Crystal  Case  Functional  Remark  Result
Mo(110)-(2×1)-O (θ = 1/2, 3-fold hollow sites)  C atom (in C8H21N2Si; bonded to 3 H and C; one of 6 alike) of reacted SiH2(NHtBu)2 (split into C8H21N2Si (on O) and H (on Mo)), at a coverage of 0.55/nm²  PBEsol ΔSCF on r2SCAN+rVV10 geometries  not checked against measurements; other products may be lower  core-level C 1s binding-energy shift (relative to C bonded to 3 H and C in gaseous SiH2(NHtBu)2, after adding the adsorbate-free surface's work function) -0.42 eV
Pt(111) (clean surface)  C atom (in C2H5; bonded to 3 H and C; one of 2 alike) of reacted GaEt3 (split into C2H5Ga (on Pt) and 2 × C2H5 (on Pt)), at a coverage of 0.94/nm²  RPBE ΔSCF on r2SCAN+rVV10 geometries  not checked against measurements; other products may be lower  C 1s core-level shift vs. C bonded to 3 H and C in gaseous TEGa (adsorbate-free surface work function added) -1.01 eV
Ge(100)-2×1 surface saturated with H–Ge–Ge–OH dimers, all oriented the same way within a row  C atom (in C6H18HfN3; bonded to 3 H and N; one of 6 alike) of the adsorbed product of the step O-H* + Hf(NMe2)4 → O-Hf(NMe2)3* + HNMe2, at a coverage of 0.78/nm²  r2SCAN ΔSCF on r2SCAN+rVV10 geometries  not checked against measurements; the product may have lower forms  C 1s CLS referenced to C bonded to 3 H and N in free Hf(NMe2)4, average of 8 like atoms -0.65 eV; initial-state term of the C 1s BE shift, ref. C bonded to 3 H and N in gaseous Hf(NMe2)4 (average of 8 such atoms) 0.44 eV; relaxation part of the C 1s core-level binding-energy shift relative to C with 3 H and N neighbors in isolated gas-phase tetrakis(dimethylamino)hafnium, averaged over 8 such atoms -1.09 eV
Ta(110) (clean surface)  C atom (in CO; bonded to O, and to 3 Ta of the surface) of reacted CO2 (split into CO (on Ta) and O (on Ta)), at a coverage of 0.81/nm²  r2SCAN ΔSCF on r2SCAN+rVV10 geometries  not checked against measurements; other products may be lower  shift in C 1s core ionisation energy (binding energy plus adsorbate-free surface work function) relative to carbon attached to 2 O in CO2 gas -8.89 eV; C 1s binding-energy shift excluding final-state relaxation, with the pre-adsorption surface work function added (reference: C bonded to 2 O in gas-phase CO2) -2.70 eV; final-state (FS) term of the C 1s CLS (ref. C bound to 2 O in CO2 gas, adsorbate-free surface WF added) -6.19 eV